## the second intermediate in the aqueous cleavage of the B-N bond of B(OH)2-NHSiH3 (a cluster model of SiBN) by HF2⁻, 3 further explicit waters, etchant at 1 mol/L, associative path; at this point: adduct
ωB97M-V/SMD//B3LYP-D4 results
B-N Wiberg bond order (bond to the leaving group): 0.60
intrinsic atomic orbital charge on the central B: 0.93 e
intrinsic atomic orbital charge on the leaving N: -0.86 e
B-F Wiberg bond order (new bond): 0.70

## the second intermediate in the aqueous cleavage of the B-N bond of B(NH2)(OH)-NHB(NH2)2 (a cluster model of boron nitride) by HF2⁻, 3 further explicit waters, etchant at 1 mol/L, associative path; at this point: adduct
ωB97M-V/SMD//B3LYP-D4 results
B-N Wiberg bond order (bond to the leaving group): 0.64
intrinsic atomic orbital charge on the central B: 0.91 e
intrinsic atomic orbital charge on the leaving N: -0.74 e
B-F Wiberg bond order (new bond): 0.70

## second intermediate in the aqueous cleavage of the B-N bond of B(OH)2-NHBH2 (a cluster model of boron nitride) by HF, 3 further explicit waters, etchant at 1 mol/L, associative path; at this point: adduct
ωB97M-V/SMD//B3LYP-D4 results
B-N Wiberg bond order (bond to the leaving group): 0.43
intrinsic atomic orbital charge on the central B: 0.96 e
intrinsic atomic orbital charge on the leaving N: -0.77 e
B-F Wiberg bond order (new bond): 0.73

## second transition state in the aqueous cleavage of the B-N bond of B(OH)2-NHB(NH2)2 (a cluster model of boron nitride) by OH⁻, 3 further explicit waters, etchant at 1 mol/L, associative path; at this point: H transfer
ωB97M-V/SMD//B3LYP-D4 results
B-N Wiberg bond order (bond to the leaving group): 0.67
intrinsic atomic orbital charge on the central B: 0.85 e
intrinsic atomic orbital charge on the leaving N: -0.82 e